First-principles data

Ca2IrSn2 (C2/m)
functional: r²SCAN
K_0: 61 GPa